the LuTa2B6 (10-11) surface in R-3m, #166 was studied in DFT-r2SCAN, where its specific surface energy equals 2.44 J m-2. Ta12Sn6N5 in C2/m, #12 (without spin polarization) was studied in DFT-r2SCAN, where its mass per unit volume equals 12.77 g/cm3, its crystal binding energy relative to isolated atoms equals 6.52 eV atom⁻¹ and its density of states at the Fermi level equals 0.43 per eV per atom. LiBeB5As in P2_1/c, #14 was studied in r2SCAN+rVV10, where its volume per atom equals 9.4 A^3/atom. Hf2RuSb2 in P-4m2 was studied in DFT-r2SCAN, where its heat of formation equals -0.54 eV atom⁻¹. Within DFT-r2SCAN, Ba3Bi2Al2O3 in R32, #155 is found to have a volume per atom of 27.7 A^3/atom. Within DFT-r2SCAN, Zr3AlGe2Si3 in Fdd2, #43 is found to have a mass per unit volume of 5.60 g/cm3, a formation energy with respect to competing phases of 180 meV per atom, a crystal binding energy relative to isolated atoms of 5.19 eV atom⁻¹ and a density of states at the Fermi level of 0.35 per eV per atom. Within DFT-r2SCAN, Li3CdSbO5 in P-1, #2 is found to have a rigidity modulus of 49 GPa and a Young's modulus (Y) of 124 GPa. LiCoGa2 in Fm-3m, #225 was studied in DFT-HSE06, where its theoretical electronic band gap equals 0.00 eV.